First-principles data

r²SCAN+rVV10 gives an unsupported 12-cation-layer ZrO2 (-101) slab cleaved from the monoclinic P21/c phase (without adsorbed species) (remark: not checked against measurements; the k-mesh can miss a band edge) a bulk-referenced electron affinity (average of the two surfaces) of 2.40 eV.
one-shot HSE06 on r²SCAN+rVV10 orbitals and geometries predicts that anatase TiO2 (001) (bulk I41/amd, free-standing slab, 6 cation layers) ((2×2) surface cell of 57 Å², 3 HCl adsorbed per side) (remark: not checked against measurements; sensitive to the arrangement of H; one-shot gaps come out too wide in this compound; the k-mesh can miss a band edge) has an electron affinity E_ea of the termination with the higher vacuum energy of 5.05 eV, an E_EA on the low-vacuum-level side of the slab of 5.02 eV and a theoretical energy band gap (counting any surface states) of 3.41 eV.
one-shot HSE06 on r²SCAN+rVV10 orbitals and geometries predicts that an isolated slab with 12 metal-atom layers built from bulk ferroelectric Pca21 Hf0.5Zr0.5O2 in the (011) orientation (polar c axis, alternating Hf/Zr planes, 1 × (F⁻ added to the positive face, O → F on the negative face) per 37 Å² surface cell) (remark: not checked against measurements; the k-mesh can miss a band edge) has an EA (bulk band edge, positive polar face) of 3.65 eV and an EA (bulk band edge, negative polar face) of 1.46 eV.
HSE06 on r²SCAN+rVV10 geometries predicts that a substrate-free alpha-Ga2O3 film (R-3c corundum) with (01-12) orientation and 4 layers of cations (hkl relative to a 5.0 Å × 5.0 Å × 13.4 Å cell, unpassivated) (remark: not checked against measurements; the k-mesh can miss a band edge) has a bulk-referenced electron affinity (average of the two surfaces) of 3.23 eV.
one-shot HSE06 on r²SCAN+rVV10 orbitals and geometries gives the 6-cation-layer free-standing (001) slab of C2/m θ-Al2O3 (indices based on a 11.8 × 2.9 × 5.6 Å unit cell, 2×1 supercell, coverage of 5 H2O per 34 Å² on each side) (remark: not checked against measurements; some molecules are loosely bound and turn easily; sensitive to the arrangement of H; the k-mesh can miss a band edge) a bulk-referenced electron affinity (average of the two surfaces) of 0.70 eV.
one-shot HSE06 on r²SCAN+rVV10 orbitals and geometries gives an unsupported 5-cation-layer HfO2 (-111) slab cleaved from the monoclinic P21/c phase (HF uptake: 4 per 44 Å² per face) (remark: not checked against measurements; sensitive to the arrangement of H; the k-mesh can miss a band edge) a bulk-referenced electron affinity (average of the two surfaces) of 1.64 eV.
r²SCAN+rVV10 gives a free-standing wurtzite (P6_3mc) ZnO(11-20) slab with 10 cation layers (H2O uptake: 4 per 29 Å² per face) (remark: not checked against measurements; some molecules are loosely bound and turn easily; sensitive to the arrangement of H; the k-mesh can miss a band edge) a bulk-referenced electron affinity (average of the two surfaces) of 5.20 eV.
HSE06 on r²SCAN+rVV10 geometries predicts that free-standing SnO2 in the rutile structure (P42/mnm, (100) slab, thickness = 5 cation layers) (without adsorbed species) (remark: not checked against measurements; the k-mesh can miss a band edge) has a bulk-referenced electron affinity (average of the two surfaces) of 6.40 eV.
one-shot HSE06 on r²SCAN+rVV10 orbitals and geometries gives an isolated slab of 5 cation layers cleaved from bulk Fm-3m fluorite CeO2 parallel to (111) (NH3 uptake: 1 per 51 Å² per face) (remark: not checked against measurements; sensitive to the arrangement of H; one-shot gaps come out too wide in this compound; the k-mesh can miss a band edge) an electron affinity referenced to the mean vacuum level of the two surfaces of 1.52 eV and a theoretical energy band gap (counting any surface states) of 4.40 eV.